r2SCAN predicts that the Si-N pair (Si on Cu's site and interstitial N) in Cu (Fm-3m) (108-site supercell, 3.30 Å apart, sharing 3 host neighbours, N beside 6 Cu) (remark: not checked against measurements) has a binding energy (positive if they attract) of -0.122 eV.